DFT results

Task: estimate the SevenNet-0 (machine-learned potential) result for CeOS (F-43m).
Answer: lowest optical phonon at the zone centre (negative if imaginary) 84.95 cm⁻¹

Q: What does PBE give for an ultrathin sheet of WS2 (+1% uniaxial strain along a shortest lattice vector, other dimensions held)?
A: The lowest optical phonon at the zone centre (negative if imaginary) is 279.2 cm⁻¹.